Computed values

Bi2 Sc5 Tl2 in Cmce
functional: r²SCAN+rVV10, from the Fermi surface
mean plasma energy ħω_p: 1.03 eV

inverse spinel zinc orthostannate in Imma
functional: DFT-HSE06
lattice contribution to the a-axis thermal conductivity at 300 K (HSE06 + BTE): 10.97 W m-1 K-1
lattice thermal conductivity κ<sub>b</sub> at 300 K from HSE06 BTE calculations: 14.38 W m-1 K-1
phonon thermal conductivity along c at 300 K from Boltzmann transport calculations with the HSE06 hybrid functional: 10.80 W m-1 K-1
phonon mean-free-path at a normalised accumulated thermal conductivity of 0.5 at 300 K (Peierls–Boltzmann equation, HSE06): 132.7 nm
average isotopically pure lattice thermal conductivity at 300 K (BTE, HSE06): 12.26 W m-1 K-1
4-phonon scattering normalised by total scattering for heat-transporting modes at 300 K (phonon Boltzmann equation, HSE06 hybrid DFT): 7.0 %

CsCl-type CaTl(211)
functional: r²SCAN+rVV10
E<sub>surf</sub>: 0.85 J/m²

O5 Ta1 W1 in P-1
functional: r²SCAN+U
net spin moment: 0.00 Bohr magnetons per atom

Ba3 Ni1 O4 in R-3c
functional: DFT-r2SCAN
calculated density: 6.02 g/cm³
E<sub>compound</sub> − E<sub>competing</sub> phases: 38 meV per atom
crystal binding energy relative to isolated atoms: 5.12 eV atom⁻¹

Al2 B2 Mn3 in P2/m
functional: DFT-r2SCAN
calculated density: 5.29 g/cm³
E<sub>compound</sub> − E<sub>competing</sub> phases: 46 meV per atom
crystal binding energy relative to isolated atoms: 4.51 eV atom⁻¹
D(E<sub>F</sub>): 0.41 per eV per atom

Pd1 Sb3 Zr2 in P-4m2
functional: r²SCAN+rVV10
volume: 22.3 Å³/atom

mercury ferrite (HgFe<sub>2</sub>O<sub>4</sub>) in Fd-3m
functional: Boltzmann equation in r²SCAN+U
mean phonon Γ/ω (r2SCAN+U, 300 K): 3.5 %

ullmannite-type IrSbSe(100)
functional: r²SCAN+rVV10
E<sub>surf</sub>: 1.45 J/m²

1T-RhTe2 in P-3m1
functional: DFT-r2SCAN
principal plasma energy ratio ħω_p,mid/ħω_p,max: 1
solar absorption efficiency of a flat surface: 41 %
daylight transmittance at a film thickness of 10 nm: 21 %
−ε′/ε″ (633 nm): 0.02
633 nm reflectivity: 56 %
polarised reflectance contrast ΔR at 633 nm: 10 points

pyrochlore-type lanthanum zirconate
functional: Boltzmann equation in r²SCAN
coherence fraction κ<sub>C</sub>/(κ<sub>P</sub> + κ<sub>C</sub>) at 300 K from r2SCAN BTE calculations: 24.00 %
max/min LTC anisotropy at 300 K (DFT-r2SCAN + BTE): 1.00
lattice thermal conductivity along the least conductive direction at 300 K (BTE, r2SCAN): 2.35 W m-1 K-1
mode-averaged phonon linewidth normalized by frequency at 300 K with the r2SCAN meta-GGA: 4.5 %
r2SCAN BTE lattice thermal conductivity at 300 K, averaged over x, y and z: 2.35 W m-1 K-1
measured: thermal conductivity = 1.5 W/(m K)

SrMgCoN2 in C2/m, temperature: 600
functional: Boltzmann equation in r²SCAN
remark: without scattering by spins
r2SCAN BTE lattice thermal conductivity at 600 K, averaged over x, y and z: 3.78 W m-1 K-1
lattice thermal conductivity along the least conductive direction at 600 K (BTE, r2SCAN): 3.08 W m-1 K-1
max/min LTC anisotropy at 600 K (DFT-r2SCAN + BTE): 1.50